{"compound": "dolomite-type SrMg(CO3)2", "method": "r2SCAN", "density [g/cm³]": 3.36, "formation energy with respect to competing phases [meV per atom]": 10, "cohesive energy [eV/atom]": 5.91}
{"compound": "Ti2W3Ni", "space_group": "P4/mmm", "method": "BEEF-vdW", "density [g/cm³]": 12.70, "formation energy with respect to competing phases [meV per atom]": 36, "N(EF) [per eV per atom]": 0.70}
{"compound": "Y2TaS5", "space_group": "P-1", "method": "r²SCAN+rVV10", "density [g/cm³]": 4.96, "formation energy with respect to competing phases [meV per atom]": 56, "cohesive energy [eV/atom]": 5.97}
{"compound": "SiBCP", "space_group": "R3m", "method": "r2SCAN", "density [g/cm³]": 3.02, "formation energy with respect to competing phases [meV per atom]": 117, "cohesive energy [eV/atom]": 5.74}
{"compound": "Th3IrH4O4", "space_group": "P4/mbm", "method": "r²SCAN+rVV10", "density [g/cm³]": 10.53, "formation energy with respect to competing phases [meV per atom]": 112, "cohesive energy [eV/atom]": 6.23, "N(EF) [per eV per atom]": 0.23}
{"compound": "Al2WO6", "space_group": "P4_2/mnm", "method": "r2SCAN", "density [g/cm³]": 6.40, "formation energy with respect to competing phases [meV per atom]": 13, "cohesive energy [eV/atom]": 6.43}
{"compound": "FeGeTe3", "space_group": "Pmn2_1", "method": "r²SCAN+rVV10", "density [g/cm³]": 7.00, "formation energy with respect to competing phases [meV per atom]": 32, "cohesive energy [eV/atom]": 3.36}
{"compound": "Be3WN4", "space_group": "Pmc2_1", "method": "r2SCAN", "density [g/cm³]": 6.38, "formation energy with respect to competing phases [meV per atom]": 196, "cohesive energy [eV/atom]": 5.60}
{"compound": "Pb3Fe4O9", "space_group": "R-3", "method": "r²SCAN+U", "density [g/cm³]": 5.99, "formation energy with respect to competing phases [meV per atom]": 125}
{"compound": "tristrontium silicate", "space_group": "P4/ncc", "method": "r2SCAN", "density [g/cm³]": 4.72, "formation energy with respect to competing phases [meV per atom]": 6, "cohesive energy [eV/atom]": 5.91}
{"compound": "Cu2In2O5", "space_group": "Pna21", "method": "r²SCAN+U", "density [g/cm³]": 6.77, "formation energy with respect to competing phases [meV per atom]": 10}
{"compound": "Cu2RuO5", "space_group": "P2/m", "method": "HSE06", "density [g/cm³]": 6.32}